Simulation summary

rev-vdW-DF2 gives the band of the bend of CH bonded to two C and Hf (mixed with the rock of CH3 bonded to N; the 2nd highest in wavenumber of 6 such; one mode per cell) at the reacting site after the step Si-H* + HfCp(NMe2)3 → Si-Hf(C5H5)(NMe2)2* + HNMe2 on H-terminated Si(100)-(2×1) (one H per dimer atom) (1.2 nm² supercell) (remark: not checked against measurements; the product may have lower forms) an IR intensity per cell from the dynamic dipole normal to the surface of 0.1 km/mol.
rev-vdW-DF2 predicts that the band of the antisymmetric Si-H stretch of SiH2 bonded to I and O (one mode per cell) at the reacting site before the step O-SiH2I* + H2O → O-SiH2(OH)* + HI (earlier: SiH2I2 binds at O-H and loses I as HI) on α-cristobalite SiO2(101) with a single-silanol density of 4.9 nm⁻² (1.6 nm² supercell) (remark: not checked against measurements) has an IR intensity per cell from the dynamic dipole normal to the surface of 10 km/mol.